PET-MAD-S 1.6 (machine-learned potential) run on monoclinic NaLiBF5 in #15 (remark: doubtful: the cell and its end members may not have kept one structure) finished: mixing enthalpy with respect to I41/amd Li2BF5 and I41/amd Na2BF5 = -0.662 meV/atom